Simulation summary

SnGe5 (P63mc), neutral vacancy on the Ge sublattice (site 4 of 5), Ge-rich limit, 48-atom supercell by DFT-HSE06 (remark: doubtful: it includes the strain energy of another functional's geometry) -> defect formation energy 1.64 eV
Sc3Zn2Ga (P4/mmm), neutral H in an interstitial position, pure-element reservoirs, 24-atom supercell by WC (remark: doubtful: it includes the strain energy of another functional's geometry) -> defect formation energy -0.51 eV
FeCoPtNi5 (P4/mmm), neutral Ni vacancy (next to 4 Fe and 8 Ni), 32-atom cell, from the pure elements by N12 (remark: doubtful: it includes the strain energy of another functional's geometry) -> defect formation energy 1.79 eV
CsAgBr2Cl (I4/mmm), neutral Br-on-Cl antisite, 30-atom cell, from the pure elements by DFT-r2SCAN -> defect formation energy 0.21 eV
CuGa5Te8 (C2), neutral vacancy on the Ga sublattice (site 3 of 4), pure-element reservoirs, 42-atom supercell by DFT-PBEsol (remark: doubtful) -> defect formation energy 1.63 eV
TaVRh6 (P4/mmm), neutral vacancy on the vanadium sublattice, pure-element reservoirs, 32-atom supercell by PET-OMAD-S (machine-learned potential) -> defect formation energy 3.23 eV
ordered Ba0.75Sr0.25Au (Im-3m), neutral Sr self-interstitial, pure-element reservoirs, 32-atom supercell by PET-OMAD-S (machine-learned potential) -> defect formation energy 2.33 eV
CsNiCl3-type cesium cadmium bromide, neutral vacancy on the Cd sublattice, pure-element reservoirs, 30-atom supercell by DFT-PBEsol (remark: doubtful) -> defect formation energy 4.19 eV
Zr2TaC2 (C2/c), neutral vacancy on the Zr sublattice (site 2 of 2), pure-element reservoirs, 30-atom supercell by SevenNet-0 (machine-learned potential) -> defect formation energy 4.34 eV
TiV2 (Fd-3m), neutral vacancy on the vanadium sublattice, Ti-rich limit, 24-atom supercell by PET-MAD-S 1.6 (machine-learned potential) -> defect formation energy 1.98 eV
In2SbBi (I-42d), neutral vacancy on the Bi sublattice, pure-element reservoirs, 32-atom supercell by TPSS (remark: doubtful: it includes the strain energy of another functional's geometry) -> defect formation energy 1.62 eV
MgCd2Zn3Te6 (Pmm2), neutral Zn vacancy (site 2 of 3), 24-atom cell, from the pure elements by DFT-r2SCAN -> defect formation energy 2.81 eV
Zr2PbC (P63/mmc), neutral vacancy on the C sublattice, pure-element reservoirs, 32-atom supercell by BEEF-vdW (remark: doubtful: it includes the strain energy of another functional's geometry) -> defect formation energy 3.07 eV
TaNb2MoCo12 (I4mm), neutral Nb vacancy (site 1 of 2), 32-atom cell, from the pure elements by MACE-MPA-0 (machine-learned potential) -> defect formation energy 3.45 eV
Sr3Pt7Zn2 (C2/m), neutral Pt-on-Zn antisite, 48-atom cell, from the pure elements by DFT-HSE06 (remark: doubtful: it includes the strain energy of another functional's geometry) -> defect formation energy 0.84 eV
Co2AlSi (Fm-3m), neutral Si antisite on the Co site, pure-element reservoirs, 32-atom supercell by DFT-r2SCAN -> defect formation energy 3.07 eV
TiTaNbIr (F-43m), neutral Nb antisite on the Ta site, pure-element reservoirs, 32-atom supercell by r2SCAN-L (remark: doubtful: it includes the strain energy of another functional's geometry) -> defect formation energy 0.08 eV
Ga6Se5S, neutral vacancy on the Ga sublattice (site 1 of 6) in a sheet, pure-element reservoirs, 36-atom supercell by r2SCAN+D3(BJ)-ATM (remark: doubtful: it includes the strain energy of another functional's geometry) -> defect formation energy 3.12 eV
antiperovskite rubidium auride oxide, neutral Ar in an interstitial position, pure-element reservoirs, 40-atom supercell by rev-vdW-DF2 (remark: doubtful: it includes the strain energy of another functional's geometry) -> defect formation energy 0.69 eV
Zn6S3SeTe2 (Cm), neutral vacancy on the Zn sublattice (site 3 of 6), pure-element reservoirs, 24-atom supercell by DFT-r2SCAN -> defect formation energy 3.21 eV
CsRb2Ag3Bi2 (R-3m), neutral Rb vacancy, 32-atom cell, from the pure elements by DFT-HSE06 (remark: doubtful: it includes the strain energy of another functional's geometry) -> defect formation energy 2.08 eV
lanthanum dititanate (La2Ti2O7) (C2/m), neutral vacancy on the Ti sublattice, pure-element reservoirs, 33-atom supercell by DFT-HSE06 -> defect formation energy 13.73 eV
Nb2Ni3Si Laves phase, neutral Nb antisite on the Ni site, pure-element reservoirs, 36-atom supercell by DFT-HSE06 (remark: doubtful: it includes the strain energy of another functional's geometry) -> defect formation energy 0.09 eV
NbCoAl5 (P4/mmm), neutral Co antisite on the Al site (11-fold site), pure-element reservoirs, 28-atom supercell by DFT-HSE06 (remark: doubtful: it includes the strain energy of another functional's geometry) -> defect formation energy 0.36 eV
Na2NbVS4 (P-6m2), neutral vacancy on the S sublattice (3-fold site), pure-element reservoirs, 32-atom supercell by optB86b-vdW (remark: doubtful: it includes the strain energy of another functional's geometry) -> defect formation energy 3.99 eV
InAlPSb (Pmc21), neutral vacancy on the In sublattice, pure-element reservoirs, 32-atom supercell by DFT-HSE06 (remark: doubtful: it includes the strain energy of another functional's geometry) -> defect formation energy 2.80 eV
Sc4BiSe3 (Pmmm), neutral Sc-on-Bi antisite, 32-atom cell, from the pure elements by DFT (LDA) (remark: doubtful: it includes the strain energy of another functional's geometry) -> defect formation energy 3.40 eV
MoCo8 (I4/mmm), neutral Mo antisite on the Co site (next to 10 Co and 2 Mo), Co-rich limit, 27-atom supercell by r2SCAN+rVV10 (remark: doubtful: it includes the strain energy of another functional's geometry) -> defect formation energy -0.74 eV
Y3Ru2Al9 (Immm), neutral Y vacancy (17-fold site), 42-atom cell, from the pure elements by DFT-PBEsol -> defect formation energy 4.27 eV
Sc6Si2Te3Se (P-1), neutral Te antisite on the Sc site (next to 1 Se, 2 Si and 3 Te), pure-element reservoirs, 36-atom supercell by DFT-PBEsol -> defect formation energy 2.81 eV
Mg5Rh2Pt (Pbam), neutral vacancy on the Mg sublattice (13-fold site), pure-element reservoirs, 32-atom supercell by DFT-HSE06 (remark: doubtful: it includes the strain energy of another functional's geometry) -> defect formation energy 2.34 eV
WPd12Sn3 (P4/mmm), neutral W antisite on the Pd site (site 1 of 5), pure-element reservoirs, 32-atom supercell by r2SCAN+D3(BJ)-ATM -> defect formation energy 0.76 eV